We ran PBE0 on ZnPd3O7 (R-3) and found that its magnetization M is 0.0 Bohr magnetons per atom.
We ran r2SCAN+rVV10 on Ba₆PdTe₃ (P3̄m1, trigonal) and found that its shear modulus μ is 8 GPa and its Young's modulus (Y) is 21 GPa.
When ScGeTe (P4/nmm, tetragonal) is calculated with r2SCAN with the coupling to phonons, the linear specific heat coefficient at the r2SCAN level is 5.71 mJ/(mol K²).
When PbAl₂S₄ (Cccm, orthorhombic) is calculated with r2SCAN with the gap of HSE06, with independent particles, the 532 nm k value of the film is 0.00 and the thin-film refractive index (n) at λ = 532 nm is 2.60.
We ran r²SCAN on Fe₂Ni (I4/mmm, tetragonal) and found that its heat of formation is 0.0 eV per atom.
We ran r²SCAN on quadruple perovskite PbHg₃Ti₄O₁₂ (Im3̄, cubic) and found that its atomic volume is 12 Å³ per atom.
When ordered SrHf₀.₅Zr₀.₅SeS₂ (P2₁/m, monoclinic) is calculated with r2SCANh, the theoretical smallest direct band-gap energy Eg,dir is 1.46 eV, the bandgap calculated with spin–orbit coupling (SOC) is 1.42 eV, the mass density is 5.11 g/cm3 and the ΔE vs. competing phases is 28 meV/atom.
We ran r2SCAN, of the electrons alone, at long wavelengths on theta-Al₂O₃ (C2/m, monoclinic) and found that its birefringence magnitude is 0.010 and its refractive index is 1.724. Experimentally, Al2O3 (corundum, R-3c) has a refractive index of 1.768 (at 589.3 nm, birefringent). Experimentally, Al2O3 (sapphire, R-3c) has a size of the birefringence of 0.008 (single crystal, at 1053 nm).
We ran r²SCAN on MgZnB24C4 (Imm2) and found that its mass density is 3.04 g/cm3, its ΔE vs. competing phases is 36 meV/atom and its atomisation energy per atom is 6.18 eV per atom.
When rhombohedral BaTiO₃ is calculated with G0W0 from r2SCAN, the hole complexity factor (G0W0) is 3.7, the minimum directional hole effective mass (G₀W₀) is 2.00 mₑ, the mh* (G0W0, heaviest direction) is 2.07 mₑ, the assured G₀W₀ valence-band complexity factor is 2.7 and the assured G0W0 hole DOS effective mass is 3.64 mₑ.
When Se5S (C2) is calculated with HSE06, the theoretical band gap Eg is 2.1 eV.
When PbV₂O₆ (C2/m, monoclinic) is calculated with r2SCAN+U, at 0 K, by one route, the spontaneous polarization is 0 μC/cm².
We ran perturbation theory (r2SCAN) on ZnSiSb2 (I-42d) (temperature: 300, bands: hse06, carriers: electrons, doping: 19) and found that its AMSET input high-frequency relative permittivity is 14.4.
When K₈Bi₃Ta₅O₂₄ (R3, rhombohedral) is calculated with G0W0 with spin-orbit coupling, the theoretical band gap Eg is 3.9 eV.
We ran r²SCAN on the Nb₆IrSi (100) surface (Pmna, orthorhombic) and found that its surface energy γ is 2.5 J m⁻².
We ran anisotropic Eliashberg theory in PBEsol on ZrNbC₂ (P3̄m1, trigonal) and found that its critical temperature within the anisotropic Migdal–Eliashberg formalism is 5.5 K.